- CHCHCCH2O(ads) → CCHCCH2O(ads) + H(ads) on the Ru(10-11) surface: rev-vdW-DF2 C-H bond length in the transition state (breaking bond) 1.59 angstrom, abs(ν_imag) at the TS, rigid slab 802 cm⁻¹, net Bader charge of the adsorbate at the transition state -1.20 e, ZPE correction to the forward barrier -0.13 eV